At the PBEsol on HSE06 geometries level, Al on Y's site next to a vacancy of O in cubic Y2O3 (space group Ia-3) (charge -1, spin 1/2, on the Y site with 6 O at a mean 2.28 Å, about C1 symmetry, nucleus: Y with 5 O at 2.15 to 2.37 Å, 3.62 Å from the atom with the most spin) (remark: hardly checked against measurements for such a metal; the orbital term is left out, and may be large; the isotropic part lacks core polarization) shows an isotropic hyperfine constant a of yttrium-89 of -24.5 MHz and an axial component b of the ⁸⁹Y hyperfine tensor (where A∥ = a + 2b) of -2.73 MHz.

According to LDA on r²SCAN+rVV10 geometries, a free-standing (-111) film of 6 cation layers cut from monoclinic (P21/c) ZrO2 (bare, doped with 2 Dy for Zr and 1 O vacancy per 44 Å² cell, dopants in the middle layers) (remark: not checked against measurements) has a solution energy per Dy, taking up bixbyite Dy$_{2}$O$_{3}$ and giving off monoclinic ZrO$_{2}$ of 0.606 eV per Dy and an absolute change in vacuum-level offset upon doping of 0.35 eV.

At the HSE06+D3(BJ)//r²SCAN+rVV10 level, a supported Rh_4 cluster on bare m-WO$_{3}$(001) (lowest form found, unreacted with the surface) (remark: the same calculation in r2SCAN+rVV10 missed its lab check; the program warned about an electronic state) shows an average adatom–adatom binding energy per atom of the cluster, isolated-adatom reference (positive = attractive) of 0.11 eV, an E$_{b}$ = (E$_{slab}$ + n E$_{atom}$ − E$_{cluster}$/slab)/n of 2.87 eV and a dissociation energy into adsorbed 2-atom and 2-atom clusters of 1.30 eV.

According to DFT-r2SCAN, O interstitial near the amorphous Al$_{2}$O$_{3}$/amorphous In$_{3}$GaZn$_{2}$O$_{8}$ interface (1.4 Å into the amorphous Al2O3 from interface 2, bonded to 1 Al + 2 O at charge +2, bonded to 3 Al + 1 In at charge -2) (remark: one site in one model; the glass itself may hold the carrier; includes a wider rearrangement of the stack; the same calculation in HSE06 missed its lab check) has a trap energy E$_{T}$ − E$_{V}$ for the 0/-2 transition, with respect to the a-In$_{3}$GaZn$_{2}$O$_{8}$ valence band of 0.55 eV.

At the DD-PBE0 on HSE06 geometries level, Al replacing Si (Al$_{\mathrm{Si}}$) in zircon (ZrSiO$_{4}$) (charge +1, spin 1, about C2 symmetry, nucleus: Si with 4 O at 1.62 to 1.63 Å, 3.28 Å from the atom with the most spin, mean of 2 alike) (remark: a lower, rearranged state exists) shows a net spin within the atom's Voronoi cell of -0.001 electrons.

According to DFT-HSE06, a S–Ti defect pair (S$_{\mathrm{N}}$–Ti$_{\mathrm{Al}}$) in AlN (charge 0, spin 1, about C3v symmetry, nucleus: Al with 3 N at 1.85 to 1.87 Å and 1 S at 2.20 Å, 3.76 Å from the atom with the most spin, mean of 3 alike) (remark: the isotropic part lacks core polarization) has a smallest-magnitude principal component of A(²⁷Al) of 9.80 MHz, an intermediate-magnitude principal component of A(²⁷Al) of 10.0 MHz and a largest-magnitude principal component of A(²⁷Al) of 13.1 MHz.

According to HSE06 on r²SCAN geometries, InGaZnO4 (R3m) with Se on 11.1% of the Ga sites (1.4×10²¹ cm⁻³) (crystal with Ga and Zn in separate layers, periodic array of neutral dopants, at the undoped r2SCAN lattice, site symmetry m, no spin-orbit coupling) (remark: not checked against measurements; another form is close in energy, and other methods may prefer it) has a calculated lowest minority-spin in-gap impurity band centre, E − E$_{VBM}$ of 0.51 eV, a calculated E$_{min}$(IB, minority spin) − E$_{VBM}$ for the lowest in-gap impurity band of 0.29 eV, a calculated upper edge of the lowest minority-spin in-gap impurity band above the VBM of 0.56 eV, an occupation of the lowest in-gap minority-spin impurity band of 100 %, a Se character of the lowest minority spin in-gap impurity band of 17 % and a projected weight on the selenium dopant's neighbours of the lowest minority-spin impurity band in the band gap of 59 %.

At the PBE0-D3(BJ)/SMD//B3LYP-D4 level, the aqueous cleavage of the Si-O bond of Si(OH)3-OH by F⁻ with NH4⁺ (3 further explicit waters, etchant at 1 mol/L, its parts already together, an alternative to the lowest path found, associative path) (remark: this method missed its lab check; a structure keeps a stray imaginary mode) shows an activation free energy at 25 °C (largest rise from the reactants or any earlier minimum) of 55.4 kJ mol⁻¹.

At the r²SCAN ΔSCF on r²SCAN+rVV10 geometries level, a surface In atom (bonded to 5 O, and to N of the adsorbate; 1.5 Å below the adsorbate-free surface's top heavy atom) beside the adsorbed product of the step O-H* + Ta(NMe2)5 → O-Ta(NMe2)4* + HNMe2 on hydroxyl-terminated bixbyite In$_{2}$O$_{3}$(111) with 3.4 bridging OH groups per square nanometer (coverage 0.56 per nm²) (remark: its lab check passed, but had no case like this; the product may have lower forms) shows an In 3d5/2 binding energy shift relative to the substrate peak of 0.14 eV, an initial-state part of BE(In 3d5/2) − BE(substrate In 3d5/2) of 0.20 eV and a relaxation contribution to the In 3d5/2 chemical shift with respect to the substrate peak of -0.06 eV.

At the LAK on r²SCAN geometries level, InSb (F-43m) with S on 1.56% of the Sb sites (2.3×10²⁰ cm⁻³) (periodic array of neutral dopants, at the undoped r2SCAN+rVV10 lattice, no spin-orbit coupling) (remark: not checked against measurements; the sampled k-points may miss some valleys) shows an E$_{F}$ relative to the CB edge (undoped host, equal number of excess electrons, jellium countercharge) of 0.762 eV.

According to DFT-r2SCAN, As_Al substitutional defect at a 90° Shockley partial with Al core in AlAs (space group F-43m, cubic) (Burgers vector 1/6⟨112⟩, line along ⟨110⟩, glide plane (111), core structure: glide set, with the double-period reconstruction, one defect per 16.1 Å of line) (remark: this method missed its lab check in Si) has a defect–dislocation binding energy for q = 0, positive for attraction of 1.54 eV.

At the r²SCAN on r²SCAN+rVV10 geometries level, a surface O atom (bonded to H and Si, and to Ru of the adsorbate; level with the adsorbate-free surface's top heavy atom) beside the adsorbed product of the step O-Ru(C5H5)* + HCOOH → O-Ru(O2CH)* + CpH (earlier: RuCp2 binds at O-H and loses Cp as CpH) on α-cristobalite SiO2(101) with 4.9 single silanols per nm² (coverage 0.61 per nm²) (remark: the product may have lower forms) shows a Bader atomic charge q(O) in the electronic ground state of -1.41 e and a q$_{Bader}$(O) with the core hole (hole charge included) of -0.85 e.

At the r²SCAN+rVV10 level, a Br atom (bonded to 2 Hf of the surface) of reacted Br2 (split into Br (on Hf) and Br (on O)) on pristine monoclinic HfO$_{2}$(-111) (coverage 0.76 per nm²) (remark: other products may be lower) shows a minimum Br–Hf bond distance to the substrate of 2.72 Å, a largest Br(adsorbate)–Hf(surface) bond distance of 3.12 Å and a Δz above the uppermost heavy atom of the adsorbate-free surface of 1.1 Å.

At the r²SCAN+rVV10//rev-vdW-DF2 level, the reaction NiCp(NO)* → Ni(Cp)* + NO* on Ni-terminated δ-Ni2Si(100) (axes b < a < c) precovered with 2.9 N(CH3)2 per nm² (1.05 nm² cell) (remark: the same calculation in rev-vdW-DF2 missed its lab check on clean surfaces' barriers; the barrier may be too high, as the path starts above the reactants' lowest state; the layer rearranges into a higher form than its reference, and a lower one may exist) shows a transition-state energy referenced to the vapor-phase reactant of -2.00 eV and a ΔΔE_TS (covered − clean, each vs. gas phase) of 0.60 eV.

According to r²SCAN on r²SCAN+rVV10 geometries, a surface Co atom (bonded to 9 Co, and to C and O of the adsorbate; 0.1 Å above the adsorbate-free surface's top heavy atom) beside intact adsorbed butanal on adsorbate-free Co(0001) (coverage 1.19 per nm²) has a Bader atomic charge q(Co) in the electronic ground state of 0.11 e, a q$_{Bader}$(Co) with the core hole (hole charge included) of 0.00 e, a local spin magnetic moment on Co in the ground state of 1.49 μ_B and a spin moment on the cobalt atom in the core-hole final state of 0.29 μ_B.

According to binary-encounter-Bethe (BEB) theory on G0W0 levels//ωB97X-D3(BJ), gaseous RuCpEt(CO) (name: carbonyl(cyclopentadienyl)(ethyl)ruthenium) (remark: not checked against measurements) has a Maxwellian electron-impact ionization rate coefficient at T$_{e}$ = 2 eV of 1.5e-15 m³/s, a Maxwellian electron-impact ionization rate coefficient at T$_{e}$ = 3 eV of 9.1e-15 m³/s, a Maxwellian electron-impact ionization rate coefficient at T$_{e}$ = 5 eV of 4.7e-14 m³/s and a Maxwellian electron-impact ionization rate coefficient at T$_{e}$ = 10 eV of 2.1e-13 m³/s.

At the B3LYP-D4/C-PCM with no outer waters level, aqueous-phase [NiBr$_{2}$(H$_{2}$O)$_{4}$] (octahedral, triplet) shows a Ni–Br bond length of 2.552 Å, a minimum Ni–O(H2O) bond distance of 2.114 Å and a d$_{max}$(Ni–OH2) of 2.135 Å.

At the non-spin-polarized r²SCAN+rVV10//rev-vdW-DF2 in VASP level, the reaction CH3CHNCH3* → CH3CNCH3* + H* on η2-CuAl(001) (remark: the same calculation in rev-vdW-DF2 missed its lab check; these minima needn't be the lowest) shows a forward reaction barrier relative to the local minimum directly before the TS of 0.242 eV and a barrier of the reverse reaction from the nearest minimum on the product side of the transition state of 0.383 eV.

At the DD-RSH-CAM level, Bi on B's site in zinc-blende BP (space group F-43m) (remark: spin-orbit coupling matters here, and is left out) shows an E(+1/+2) - E$_{VBM}$ of 0.79 eV, an E$_{CBM}$ - E(+1/+2) of 1.16 eV, an E(0/+1) - E$_{VBM}$ of 1.28 eV and a donor ionization energy (0/+1) of 0.67 eV.

According to DFT-r2SCAN, Ag migration by the vacancy mechanism in ZrC (space group Fm-3m) (on C's site, paired with a vacancy of C) has a local magnetic moment on Ag in the most stable configuration of 0 μ_B, a ground-state relaxation volume of 17.3 Å^3, a shortest Ag-Zr distance in the lowest-energy state of 2.59 Å and a shortest Ag-C distance in the lowest-energy state of 3.32 Å.

According to DFT-r2SCAN, polar orthorhombic (Pca21) Hf$_{0.5}$Zr$_{0.5}$O$_{2}$ with Zn on 3.12% of the cation sites and W on 3.12% of the cation sites (stress-free, one quasi-random Hf15Zr15ZnWO64 cell) (remark: not checked against measurements) has a polycrystalline bulk modulus in the Hill approximation of 193 GPa and a VRH shear modulus of 104 GPa.

According to r²SCAN+rVV10, initially bare tetragonal SrTiO3(001), SrO-ended, after adsorbing 5.0 HCl per nm² (1.21 nm² cell) (remark: a rebuilt layer, which a real surface needn't reach) has a highest occupied energy level in the top half of the slab with respect to vacuum of -6.48 eV and a lowest unoccupied eigenvalue of the upper half of the slab, aligned to the vacuum level of -4.01 eV.

At the DFT-r2SCAN level, a F–vacancy defect pair (F$_{\mathrm{O}}$–Va$_{\mathrm{O}}$) in hafnon (HfSiO$_{4}$) (charge -1, Cs symmetry, atom: the defect's F, with 2 Hf, 1 O and 1 Si as neighbours) shows a single-atom spring constant k$_{max}$ along the stiffest direction with all other atoms clamped of 14.3 eV/Å², a self-force constant along the middle principal axis with the rest of the lattice frozen of 8.44 eV/Å² and an on-site IFC (softest axis, other atoms fixed) of 2.38 eV/Å².

According to HSE06 ΔSCF on r²SCAN+rVV10 geometries, an O atom (bonded to 2 Si of the surface; one of 2 alike) of reacted O2 (split into 2 × O (on Si)) on Si0.5Ge0.5(100)-(2×1), with one Cl on each dimer atom (coverage 0.82 per nm²) (remark: not checked against measurements; one random arrangement of the alloy; other products may be lower) has a ΔE$_{B}$(O 1s) relative to O bound to 2 H in H$_{2}$O(g) of -2.80 eV.

According to DFT-PBEsol, the band of the C-H stretch of CH3 bonded to N (the higher in wavenumber of 2 such; 2 modes per cell) at the reacting site after the step SiMe3(NMe2) → SiMe3* + NMe2* on adsorbate-free Mo(110) (1.1 nm² cell) (remark: such values missed their lab check in r2SCAN+rVV10; the product may have lower forms) has an intensity-weighted ⟨ν̃_harm⟩ of 2891 1/cm.

According to ωB97M-V//ωB97X-D3(BJ), the gas-phase abstraction Pt(CH3)3Cp + Cl → Pt(CH2)(CH3)2Cp + HCl (remark: this method missed its lab check on transition metals' reaction enthalpies) has a reaction enthalpy ΔH$_{r}$ (298 K) of -13.4 kJ mol⁻¹, a molar Gibbs energy change on reaction at 100 °C and a pressure of 1 bar of -24.5 kJ mol⁻¹, a molar Gibbs energy change on reaction at 200 °C and a pressure of 1 bar of -28.0 kJ mol⁻¹, a molar Gibbs energy change on reaction at 300 °C and a pressure of 1 bar of -31.7 kJ mol⁻¹ and a molar Gibbs energy change on reaction at 400 °C and a pressure of 1 bar of -35.4 kJ mol⁻¹.

According to HSE06 on r²SCAN geometries, Be-doped GaP (F-43m, 7.7×10²⁰ cm⁻³, 3.12% of Ga sites substituted) (periodic array of neutral dopants, at the undoped r2SCAN lattice, no spin-orbit coupling) (remark: not checked against measurements) has a number of free holes per dopant atom of 1 and a calculated host bandgap before doping of 2.262 eV.

At the ωB97X-D3(BJ) level, vapor-phase SiHCl insertion into a bond of GeCl$_{4}$ producing GeCl$_{3}$SiHCl$_{2}$ shows a r(Ge–Cl) of the reacting bond in the first reactant of 2.11 Å, a MBO of the reacting Ge–Cl bond in reactant 1 of 1.12 and a Hirshfeld charge of Ge in the first reactant of 0.42 e.

According to r²SCAN+rVV10, the TiN/o-Hf$_{0.5}$Zr$_{0.5}$O$_{2}$/TiN stack in short circuit ((001)-oriented Pca2_1 film, Ti-terminated (111) electrodes) (8 cation planes thick, ordered alloy, rock-salt TiN strained to fit the film, abrupt single-domain model, polarization counted from cubic fluorite, with 1/2 O removed and 1/2 F added for each outermost cation at its top interface, polarized away from the top interface, at the interface that the polarization points away from) (remark: not checked against measurements; the film became distorted at an interface) has a density of atomic contacts across the interface between film-side Hf and electrode-side Ti of 13.9 per nm², a shortest Hf(film)–Ti(electrode) distance of 2.96 Å, a ⟨d⟩ of Hf(film)–Ti(electrode) contacts of 3.47 Å, a density of atomic contacts across the interface between film-side Zr and electrode-side Ti of 11.4 per nm², a shortest Zr(film)–Ti(electrode) distance of 2.98 Å and a ⟨d⟩ of Zr(film)–Ti(electrode) contacts of 3.42 Å.

At the ωB97X-D3(BJ) level, an intermediate of the gas-phase ligand exchange Mo(CH2CHCH2)Cp(CO)2 + Al(CH3)3 → Mo(CH3)Cp(CO)2 + Al(CH2CHCH2)(CH3)2 (singlet, with both the old and the new bonds) shows a ΔS(298 K, 1 bar) relative to separated reactants of -195.5 J/(mol K), a Mo–Al bond length (additional bond between the reactants) of 2.68 Å, a Mayer bond order of the additional Mo–Al bond between the two reactants of 0.29 and a sum of Hirshfeld atomic charges Σq over the fragment from reactant 1 of 0.18 e.

At the r²SCAN + a Boltzmann size-effect model level, CaAg2 (space group Imma) ((111) top surface, current in that plane and perpendicular to [1-10], single crystal with fully diffuse surfaces) (remark: not checked against measurements; its bulk resistivity comes from a calculation that missed its lab check) shows a square-wire resistivity at 295 K and 5 nm linewidth of 38.9 uOhm cm, a square-wire resistivity at 295 K and 10 nm linewidth of 23.3 uOhm cm and a square-wire resistivity at 295 K and 20 nm linewidth of 15.3 uOhm cm.

At the RPBE//r²SCAN+rVV10 level, the etch step (*Si)2SiCl2 → the surface without it + SiCl2(g) (SiCl2 leaving; once the site has reacted with 1 Cl2) on Si(111) covered by 1 ML Cl (one per top Si atom) (1.15 nm² cell) (remark: r2SCAN+rVV10 missed its lab check on barriers; a structure isn't fully relaxed; an adsorbed atom starts beneath the surface; includes the strain of a crowded layer; its electronic state is in doubt; other bonds change too) shows an E$_{TS}$ − E$_{products}$(ads) of 1.53 eV.